Simulation summary

compound  space group  case  theory  remark  result
Nb₂BAs  P6₃/mmc, #194  (112̄0) face, slab thickness = 5.0 Å  GGA-PBEsol  -  DOS within ~0.2 eV of EF 0.469 states/eV per atom
InRu₄Sc₅  P4/mmm, #123  (101) face, slab thickness = 9.4 Å  r²SCAN  doubtful  DOS within ~0.2 eV of EF 0.775 states/eV per atom
Zn₅Mn₂  -  (001) thin film, approximately 10 Å in thickness, {11-23}-oriented in the parent hexagonal frame, nickel in place of the outermost manganese  GGA-PBEsol  -  DOS within ~0.2 eV of EF 0.532 states/eV per atom; DOS spin polarization near EF -29.97 %; largest atomic spin magnetic moment 2.905 Bohr magnetons
Pd₇Pt₂  P6̄2m, #189  -  HSE  -  DOS within ~0.2 eV of EF 1.335 states/eV per atom
Ta₃AsP₂  P6̄m2, #187  (112̄0) face, slab thickness = 5.0 Å  r2SCAN+SOC  -  DOS within ~0.2 eV of EF 0.700 states/eV per atom
Sc3HfC2Sb2  P3m1  -  HSE  -  DOS within ~0.2 eV of EF 0.409 states/eV per atom
Rh₂Ti  Pnma, #62  (001) face, slab thickness = 15.6 Å  HSE  -  DOS within ~0.2 eV of EF 0.465 states/eV per atom
RuNb₃  Cmcm, #63  -  r²SCAN  -  DOS within ~0.2 eV of EF 0.577 states/eV per atom
CrB-type SrGe  Cmcm  (001) surface, 6.2 Å film  r²SCAN  -  DOS within ~0.2 eV of EF 1.090 states/eV per atom
Pt₃RhSb₈  R3̄, #148  (0001) face, slab thickness = 3.7 Å  SOGGA  -  DOS within ~0.2 eV of EF 0.418 states/eV per atom
Sn₆CuAu₅  P3̄1m, #162  (112̄0) face, slab thickness = 7.4 Å  optPBE-vdW  doubtful  DOS within ~0.2 eV of EF 0.561 states/eV per atom
CuPd₆As  I4/mmm, #139  (100) face, slab thickness = 10.1 Å  HSE  -  DOS within ~0.2 eV of EF 0.476 states/eV per atom